TiCu (P21/m, #11), at the lattice parameters of TiPt by optB86b-vdW → density of states N(E) averaged over approximately EF ± 0.2 eV 1.204 states/eV per atom, average Fermi velocity 2.596 10⁵ m/s, spin polarisation in the vicinity of the Fermi level 5.07 %, largest on-site spin moment 0.211 μ_B